First-principles data

Compound & Space group & System & Method & Remark & Result \\
\hline
4H-silicon carbide & P63mc, no. 186 & complex of a Be substitutional on Si and a vanadium substitutional on Si, charge-state-specific ground-state geometry & DFT-r2SCAN & not checked against measurements & minimum eigenvalue of the elastic dipole tensor P(q = -2), electron chemical potential at the VBM (positive for a defect that expands the host) 1.8 eV; P_2 (principal elastic dipole components ordered P_1 ≤ P_2 ≤ P_3, positive = expansive), q = -2, E_F = E_VBM 4.3 eV; P_max(q = -2, E_F = E_VBM), largest eigenvalue of the elastic dipole tensor (positive = expansion) 6.3 eV \\
m-zirconia & - & F_O–Y_Zr center, charge-state-specific ground-state geometry & DFT-r2SCAN & not checked against measurements & minimum principal component of the elastic dipole tensor for q = 0 (positive = expansive) 4.6 eV; intermediate principal elastic dipole component, charge 0 (sign convention: positive = expansive) 7.5 eV; elastic dipole tensor, max. principal value (q = 0, > 0 for expansion) 11.1 eV \\
hafnium oxide (HfO2) & Pca21, no. 29 & Sc_Hf–Sc_Hf center, charge-state-specific ground-state geometry & DD-r2SCAN & not checked against measurements & minimum principal component of the elastic dipole tensor for q = 0 (positive = expansive) -1.9 eV; intermediate principal elastic dipole component, charge 0 (sign convention: positive = expansive) 7.1 eV; elastic dipole tensor, max. principal value (q = 0, > 0 for expansion) 11.1 eV \\
α-Al2O3 & R-3c & C on O's site next to Ca on Al's site, in its lowest form at each charge & DD-r2SCAN & the pair may not be bound; the supercell may bias an open shell's anisotropy; not checked against measurements & minimum eigenvalue of the elastic dipole tensor P(q = -2), electron chemical potential at the VBM (positive for a defect that expands the host) 17.4 eV; P_2 (principal elastic dipole components ordered P_1 ≤ P_2 ≤ P_3, positive = expansive), q = -2, E_F = E_VBM 43.2 eV; P_max(q = -2, E_F = E_VBM), largest eigenvalue of the elastic dipole tensor (positive = expansion) 46.2 eV \\
ordered Hf0.5Zr0.5O2 & Pc, no. 7 & Sr_Hf–Y_Hf center, alloy with ordered site occupancies, energetically preferred defect structure taken separately for each charge & DFT-r2SCAN & the pair may not be bound; not checked against measurements & minimum eigenvalue of the elastic dipole tensor P(q = -3), electron chemical potential at the VBM (positive for a defect that expands the host) 22.2 eV; P_2 (principal elastic dipole components ordered P_1 ≤ P_2 ≤ P_3, positive = expansive), q = -3, E_F = E_VBM 37.2 eV; P_max(q = -3, E_F = E_VBM), largest eigenvalue of the elastic dipole tensor (positive = expansion) 39.3 eV \\
CuAu-I ordered InGaAs2 & P-4m2 & Ir on Ga's site, an ordered alloy, in its lowest form at each charge & DFT-HSE06 & the spin is unsure; not checked against measurements & minimum principal component of the elastic dipole tensor for q = 0 (positive = expansive) -4.8 eV; intermediate principal elastic dipole component, charge 0 (sign convention: positive = expansive) 0.1 eV; elastic dipole tensor, max. principal value (q = 0, > 0 for expansion) 0.1 eV \\
bixbyite indium oxide & Ia-3, no. 206 & C_O–Ge_In center, charge-state-specific ground-state geometry & DFT-HSE06 & not checked against measurements & minimum eigenvalue of the elastic dipole tensor P(q = +3), electron chemical potential at the VBM (positive for a defect that expands the host) 0.7 eV; P_2 (principal elastic dipole components ordered P_1 ≤ P_2 ≤ P_3, positive = expansive), q = +3, E_F = E_VBM 13.5 eV; P_max(q = +3, E_F = E_VBM), largest eigenvalue of the elastic dipole tensor (positive = expansion) 19.2 eV \\
fcc nickel & - & Pd_Ni–V_Ni center, in the lowest-energy configuration along its migration path & DFT-PBEsol & a rival form or path lies close; the same calculation in RPBE missed its lab check & lowest eigenvalue of the elastic dipole tensor (positive for lattice expansion) -0.5 eV; intermediate eigenvalue of the elastic dipole tensor (positive for lattice expansion) 1.7 eV; largest eigenvalue of the defect force-dipole tensor (positive when the defect expands the lattice) 2.4 eV \\
wurtzite aluminum nitride & - & Mg_Al–Y_Al center, charge-state-specific ground-state geometry & HSEsol & not checked against measurements & minimum principal component of the elastic dipole tensor for q = 0 (positive = expansive) 14.1 eV; intermediate principal elastic dipole component, charge 0 (sign convention: positive = expansive) 25.1 eV; elastic dipole tensor, max. principal value (q = 0, > 0 for expansion) 26.3 eV \\
diamond cubic Si & Fd-3m & Al on Si's site next to Zn on Si's site, in its lowest form at each charge & DD-r2SCAN & - & minimum principal component of the elastic dipole tensor for q = 0 (positive = expansive) -2.5 eV; intermediate principal elastic dipole component, charge 0 (sign convention: positive = expansive) 5.4 eV; elastic dipole tensor, max. principal value (q = 0, > 0 for expansion) 12.0 eV \\
cubic scandium oxide & - & Al_i, in the lowest-energy configuration along its migration path & DFT-PBEsol & a rival form or path lies close; not checked against measurements & minimum eigenvalue of the elastic dipole tensor P(q = +3), electron chemical potential at the VBM (positive for a defect that expands the host) 16.1 eV; P_2 (principal elastic dipole components ordered P_1 ≤ P_2 ≤ P_3, positive = expansive), q = +3, E_F = E_VBM 17.4 eV; P_max(q = +3, E_F = E_VBM), largest eigenvalue of the elastic dipole tensor (positive = expansion) 20.0 eV \\
cassiterite (tin dioxide) & - & In_Sn–In_Sn center, charge-state-specific ground-state geometry & DFT-r2SCAN & the pair may not be bound; not checked against measurements & minimum eigenvalue of the elastic dipole tensor P(q = -2), electron chemical potential at the VBM (positive for a defect that expands the host) 12.1 eV; P_2 (principal elastic dipole components ordered P_1 ≤ P_2 ≤ P_3, positive = expansive), q = -2, E_F = E_VBM 12.7 eV; P_max(q = -2, E_F = E_VBM), largest eigenvalue of the elastic dipole tensor (positive = expansion) 14.6 eV \\
zinc-blende GaAs & F-43m & Ga on As's site next to Te on As's site, in its lowest form at each charge & DD-r2SCAN & - & minimum principal component of the elastic dipole tensor for q = 0 (positive = expansive) 3.8 eV; intermediate principal elastic dipole component, charge 0 (sign convention: positive = expansive) 9.8 eV; elastic dipole tensor, max. principal value (q = 0, > 0 for expansion) 10.3 eV \\
β-gallium oxide & - & C_O–Ga_i center, charge-state-specific ground-state geometry & DFT-r2SCAN & not checked against measurements & minimum eigenvalue of the elastic dipole tensor P(q = +3), electron chemical potential at the VBM (positive for a defect that expands the host) 15.3 eV; P_2 (principal elastic dipole components ordered P_1 ≤ P_2 ≤ P_3, positive = expansive), q = +3, E_F = E_VBM 25.2 eV; P_max(q = +3, E_F = E_VBM), largest eigenvalue of the elastic dipole tensor (positive = expansion) 28.0 eV \\
hafnium silicate (HfSiO4) & I41/amd, no. 141 & La_Hf–P_Si center, charge-state-specific ground-state geometry & DFT-r2SCAN & not checked against measurements & minimum eigenvalue of the elastic dipole tensor P(q = -2), electron chemical potential at the VBM (positive for a defect that expands the host) 29.7 eV; P_2 (principal elastic dipole components ordered P_1 ≤ P_2 ≤ P_3, positive = expansive), q = -2, E_F = E_VBM 33.5 eV; P_max(q = -2, E_F = E_VBM), largest eigenvalue of the elastic dipole tensor (positive = expansion) 41.9 eV \\
wurtzite gallium nitride & - & Be_Ga–P_N center, charge-state-specific ground-state geometry & DFT-r2SCAN & not checked against measurements & minimum principal component of the elastic dipole tensor for q = 0 (positive = expansive) 5.6 eV; intermediate principal elastic dipole component, charge 0 (sign convention: positive = expansive) 7.7 eV; elastic dipole tensor, max. principal value (q = 0, > 0 for expansion) 9.0 eV \\
rutile germanium dioxide & P42/mnm, no. 136 & Au_i, in the lowest-energy configuration along its migration path & DFT-r2SCAN & not checked against measurements & minimum eigenvalue of the elastic dipole tensor P(q = +1), electron chemical potential at the VBM (positive for a defect that expands the host) 32.5 eV; P_2 (principal elastic dipole components ordered P_1 ≤ P_2 ≤ P_3, positive = expansive), q = +1, E_F = E_VBM 41.2 eV; P_max(q = +1, E_F = E_VBM), largest eigenvalue of the elastic dipole tensor (positive = expansion) 42.6 eV \\